DFT results

Ga3BP4 in Amm2 / r2SCAN (remark: without LO-TO splitting) / top optical phonon: 610 cm-1
LaAgOS in Cmme / r2SCAN (remark: without LO-TO splitting) / top optical phonon: 466 cm-1
Zn2CdS2Se in C222, +1% biaxial strain in the (001) plane / PET-MAD-S 1.6 (machine-learned potential) (remark: without LO-TO splitting) / top optical phonon: 314 cm-1
Hg2Zn2SeS3 in P1, on the lattice of Zn2Cd2SeS3 / PBEsol (remark: without LO-TO splitting) / top optical phonon: 329 cm-1
CGe7 in Pmm2 / PET-OMat-S (machine-learned potential) (remark: without LO-TO splitting) / top optical phonon: 568 cm-1
VRu2Mg in Fm-3m, at 10 GPa / PBEsol (remark: without LO-TO splitting) / top optical phonon: 388 cm-1
SrCaNCl in P-3m1 / PET-OMat-S (machine-learned potential) (remark: without LO-TO splitting) / top optical phonon: 476 cm-1
rhombohedral LaGaO3 in R-3c, +2.4% biaxial strain in the (0001) plane / r2SCAN (remark: without LO-TO splitting) / top optical phonon: 670 cm-1
CuTi2Ge in P4/mmm / MACE-MPA-0 (machine-learned potential) (remark: without LO-TO splitting) / top optical phonon: 260 cm-1
Al6P3AsSb2 in P3m1, -0.5% uniaxial strain along [0001] / PBEsol (remark: without LO-TO splitting) / top optical phonon: 431 cm-1
Ba2Cu3S5 in Cmmm / r2SCAN (remark: without LO-TO splitting) / top optical phonon: 350 cm-1
CdLi2SiTe4 in I-42m / LDA (remark: without LO-TO splitting) / top optical phonon: 391 cm-1